Calculated properties

monoclinic HfO2 [No. 14], (Al_Hf–Vac_O) defect complex, charge +2, spin 1/2, on the O site with 3 Hf at a mean 2.08 Å, about C1 symmetry, nucleus: Hf with 7 O at 2.03 to 2.25 Å, 4.69 Å from the atom with the most spin
functional: r2SCAN on HSE06 geometries
remark: the isotropic part lacks core polarization
isotropic hyperfine coupling constant of ¹⁷⁷Hf: 3.90 MHz
¹⁷⁷Hf anisotropic hyperfine parameter b (A∥ = a + 2b): 1.21 MHz

aqueous half-reaction [Au(H2O)4]³⁺ + 2 e⁻ ⇌ [Au(H2O)2]⁺ + 2 H2O
functional: ωB97M-V/C-PCM//B3LYP-D4 with no outer waters and a literature proton hydration energy
remark: the same calculation in ωB97M-V/SMD missed its lab check
standard-state reduction potential referenced to SHE: 3.08 V

carbon-depositing step CCC* → C2* + C* on the (10-15) face of ruthenium
functional: optB88-vdW//rev-vdW-DF2
remark: not checked against measurements
energy change of the surface reaction, each species adsorbed on its own: -0.82 eV

initially bare amorphous InGaZnO4, after adsorbing 7.7 HBr per nm², removal of one surface atom as H2O(g), 1.16 nm² cell
functional: rev-vdW-DF2//r2SCAN+rVV10
remark: not checked against measurements; a rebuilt layer, which a real surface needn't reach; an upper bound; one patch of a glass that a learned potential made
ΔE_removal at the most favorable site found, with any ligands drawn from the surface: 1.45 eV

α-cristobalite SiO2(101) with 4.9 Q³ silanols/nm², N atom (in C4H15HfN2O3Si; bonded to 2 C, Si and Hf) of the adsorbed product of the step Hf-O-H* + SiH(NMe2)3 → Hf-O-SiH(NMe2)2* + HNMe2 (earlier: HfCl4 binds at O-H and loses Cl as HCl, then H2O replaces the grafted group's Cl with OH, releasing HCl (three times)), adsorption density 0.61 nm⁻²
functional: HSE06 ΔSCF on r2SCAN+rVV10 geometries
remark: not checked against measurements; the product may have lower forms
shift in nitrogen 1s binding energy from that of nitrogen bonded to 2 C and Si in tris(dimethylamino)silane vapour: 1.12 eV

Cl-terminated Si(001)-(2×1) with rebonded SB steps, reaction H(g) + Cl* → HCl(g) (abstraction by a radical) at a surface Si atom that is rebonded to a step, surface supercell of 4.73 nm²
functional: r2SCAN+rVV10
d(H–Cl) at the TS (bond formed): 1.68 Å
d(Si–Cl) at the TS (bond cleaved): 2.21 Å
lower bound on the imaginary mode frequency at the first-order saddle point: 667 1/cm

ZnEt2 adsorbed on bare Pt(111), coverage 0.94 per nm², reacted: split into ZnC2H5 (on Pt) and C2H5 (on Pt), 1 Zn-C bond opened
functional: r2SCAN+rVV10
Σq_Bader over the original adsorbate atoms: 0.49 e
change in work function on adsorption (ΔΦ): -0.70 eV

Mo [No. 229], (5 4 -1) facet, non-reconstructed, misoriented from the (110) plane
functional: LDA on rescaled PBEsol geometries
remark: not checked against measurements
surface energy per unit area: 3.41 J/m2

gas-phase reaction H2 → 2 H
functional: a collision-limit estimate on ωB97M-V//PBE0-D3(BJ) with Lindemann falloff
remark: not checked against measurements
log10 of the upper-bound first-order rate constant (s⁻¹) at 300 °C under 100 Pa of N2: -31.6

amorphous Ga-Zn oxide (Ga:Zn = 2:1), Ga atom (bonded to 4 O; 3.75 Å from the defect) at interstitial H (charge -1; as a hydroxyl; nearest metals Zn at 2.4 Å, Zn at 2.5 Å, Zn at 2.6 Å, Zn at 2.8 Å and Ga at 2.8 Å)
functional: r2SCAN
remark: such values missed their lab check; a learned potential made the glass; metals trap two of the electrons, and in HSE06 such forms are almost never as stable as charge +1; includes a lasting rearrangement of the glass
⁷¹Ga quadrupolar coupling constant C_Q: 13.8 MHz
EFG asymmetry parameter η: 0.84

BN [F-43m], N on B's site, in its lowest form at each charge
functional: HSE06
remark: not checked against measurements
Fermi level above EV at which the stable charge state changes between +2 and +1, for a hydrostatic volume change of -1.5%: 1.586 eV
Fermi level above EV at which the stable charge state changes between +2 and +1, for a hydrostatic volume change of +1.5%: 1.480 eV
Ev-referenced +2/+1 charge-state transition energy at -2% biaxial strain in the (001) plane, most favourable orientation: 1.531 eV
Ev-referenced +2/+1 charge-state transition energy at +2% biaxial strain in the (001) plane, most favourable orientation: 1.238 eV
(+2/+1) charge transition level above the VBM at -1% strain under uniaxial stress along [110], most favorable defect orientation: 1.433 eV
(+2/+1) charge transition level above the VBM at +1% strain under uniaxial stress along [110], most favorable defect orientation: 1.383 eV

a-In-Ga-O (cation ratio In:Ga = 1:2), Ga atom (bonded to 4 O; to 5 O without the defect; 2.62 Å from the defect) at interstitial H (charge -1; as a hydroxyl; nearest metals Ga at 2.3 Å, Ga at 2.6 Å, Ga at 2.7 Å, In at 2.8 Å and Ga at 3.1 Å)
functional: r2SCAN
remark: not checked against measurements; a learned potential made the glass; metals trap two of the electrons, and in HSE06 such forms are almost never as stable as charge +1; includes a lasting rearrangement of the glass; without the cell's charged background, about 0.2 eV higher per unit of positive charge; with the core hole its sign may differ
initial-state chemical shift of the Ga 1s binding energy from its mean in the defect-free film: 0.30 eV
initial-state contribution to the Ga 1s binding energy shift, referenced to the same atom with no defect present: 0.55 eV

amorphous Si3N4 film surface with NH2 and NH site densities of 4.3 and 4.3 nm⁻², respectively, reaction N-H* + HfCl4 → N-HfCl3* + HCl at a full inhibitor layer of acetylacetone (enol) (bound by Hacac + NH2* → C5H7O2* + NH3; 3.4 per nm²), supercell area 1.16 nm², p_gas = 10 Pa
functional: transition-state theory on rev-vdW-DF2//r2SCAN+rVV10
remark: not checked against measurements; an unconfirmed saddle; its edge-sharing tetrahedra may be unusually reactive; one patch of a glass that a learned potential made; the slab has a lower form; with estimated vibrations
log10 of the net rate per site in s⁻¹ at 150 °C, for this reaction in the absence of competing ones: -23.9
log10 of the net rate per site in s⁻¹ at 250 °C, for this reaction in the absence of competing ones: -19.0
log10 of the net rate per site in s⁻¹ at 350 °C, for this reaction in the absence of competing ones: -16.2

Cu [No. 225], (111) cleavage through a layer of substitutional Cr on Cu sites, Cr areal density 4.52 nm⁻², i.e. 1 per 4 in-plane primitive cells, uncharged cell, interlayer spacing 2.06 Å at the cut
functional: PBEsol on rescaled r2SCAN geometries
remark: the same calculation in r2SCAN missed its lab check
relaxed ΔW_sep per Cr atom (bulk-to-surface E_seg, negative if embrittling): 0.09 eV
relative change in relaxed cleavage energy compared with the pristine crystal: 1.9 %

gas-phase dissociative ionization e⁻ + NHEt → C2H5 + NH⁺ + 2 e⁻, parent molecule: ethylaminyl radical
functional: B2GP-PLYP-D3(BJ)//ωB97X-D3(BJ)
remark: not checked against measurements; a ground state's spin is unsure
minimum energy thermochemically required for the reaction at 0 K: 16.77 eV

gas-phase reaction SiMe3(tBu) → SiMe3 + tBu
functional: ωB97M-V//PBE0-D3(BJ)
enthalpy of bond dissociation at 298 K: 352.4 kJ/mol
reaction Gibbs free energy at 298 K and 1 bar: 291 kJ/mol
reaction Gibbs free energy at 500 K and 1 bar: 249 kJ/mol
reaction Gibbs free energy at 700 K and 1 bar: 208 kJ/mol

rhombohedral perovskite LaAlO3, F_O, defect charge of +1
functional: r2SCAN
mean QTAIM charge q(Al) of 2 atoms 2.0 Å from the centre of the defect: 2.52 e
QTAIM charge of a single La atom 2.6 Å away from the defect centre: 2.17 e
mean QTAIM charge q(O) of 4 atoms 2.6 Å from the centre of the defect: -1.56 e
mean QTAIM charge q(O) of 4 atoms 2.7 Å from the centre of the defect: -1.56 e
QTAIM charge of a single La atom 2.7 Å away from the defect centre: 2.16 e
QTAIM charge of a single La atom 2.8 Å away from the defect centre: 2.16 e

free-standing θ-Al2O3(010) slab (C2/m) with 3 cation layers, indexing cell: 11.8 × 2.9 × 5.6 Å, adsorbates: none
functional: PBEsol on r2SCAN+rVV10 geometries
remark: not checked against measurements
energy of the crystal that it was cut from relative to the bulk α (corundum, R-3c) phase: 94.7 meV per cation

ClF3 adsorbed on bare rutile TiO2(110), coverage 0.87 per nm², intact
functional: r2SCAN+rVV10
remark: at best metastable, as a reacted form is lower in r2SCAN+rVV10
length of the shortest adsorbate-to-surface F-Ti bond: 2.06 Å
largest-magnitude change in Cl-F bond length on adsorption (signed): 0.201 Å